First-principles data

Crystal  Space group  System  Method  Remark  Result
δ-tungsten mononitride  -  +3% biaxial strain in the (0001) plane  DFT (PBE)  -  mean carrier speed at the Fermi energy 6.732 10⁵ m/s; strain energy per atom 32.16 meV per atom; direction-averaged in-plane stress σip (positive for tension) 17.15 GPa
Mg2TlAl  F-43m, No. 216  on the lattice of Mg2TlIn  PBEsol+D3  doubtful  mean carrier speed at the Fermi energy 9.094 10⁵ m/s
GaAl  C2/m, No. 12  -  DFT-LDA  -  mean carrier speed at the Fermi energy 12.82 10⁵ m/s
HfMoN2  P-3m1, No. 164  -  AM05  doubtful  mean carrier speed at the Fermi energy 3.374 10⁵ m/s
delta-TaN  Fm-3m  -  DFT (PBEsol)  -  mean carrier speed at the Fermi energy 10.15 10⁵ m/s
ScVMnCo  P4mm, No. 99  -  r2SCAN meta-GGA  -  mean carrier speed at the Fermi energy 2.558 10⁵ m/s
Nb2CN  P3m1, No. 156  +1.5% biaxial strain in the (0001) plane  DFT (PBEsol)  doubtful  mean carrier speed at the Fermi energy 3.750 10⁵ m/s; strain energy per atom -0.043 meV per atom
cerium monosulfide  Fm-3m, No. 225  on the lattice of LaS  DFT (PBEsol)  -  mean carrier speed at the Fermi energy 1.119 10⁵ m/s; G_VRH 43.33 GPa; E_VRH 101.0 GPa; elastic stiffness coefficient c11 155.1 GPa; elastic stiffness coefficient c12 -2.16 GPa; elastic stiffness coefficient c44 28.41 GPa
L12 HfAl3  Pm-3m  -  DFT-LDA  doubtful  mean carrier speed at the Fermi energy 7.664 10⁵ m/s
AuCu3-type LaPb3  -  -2% biaxial strain in the (001) plane  r2SCAN meta-GGA  doubtful  mean carrier speed at the Fermi energy 5.663 10⁵ m/s; strain energy per atom 3.137 meV per atom
NaCl-type yttrium antimonide  -  -  DFT (PBEsol)  -  mean carrier speed at the Fermi energy 7.383 10⁵ m/s
Ti2PtAu  P4/mmm, No. 123  -  SCAN  doubtful  mean carrier speed at the Fermi energy 3.366 10⁵ m/s
VMn  Pm-3m, No. 221  +3.6% shear strain between [001] and [110]  AM05  -  mean carrier speed at the Fermi energy 4.946 10⁵ m/s
GdPd3  Pm-3m, No. 221  -0.8% biaxial strain in the (110) plane  DFT (PBEsol)  -  mean carrier speed at the Fermi energy 4.681 10⁵ m/s; maximum local spin moment 6.804 Bohr magnetons; strain energy per atom 1.736 meV per atom; direction-averaged in-plane stress σip (positive for tension) -1.961 GPa
L12 TiPt3  Pm-3m, No. 221  -  DFT (PBEsol)  -  mean carrier speed at the Fermi energy 2.593 10⁵ m/s; G_VRH 125.1 GPa; E_VRH 324.7 GPa; elastic stiffness coefficient c11 387.6 GPa; elastic stiffness coefficient c12 207.8 GPa; elastic stiffness coefficient c44 156.1 GPa
hexagonal close-packed platinum  -  -  PBE+SOC  -  mean carrier speed at the Fermi energy 3.456 10⁵ m/s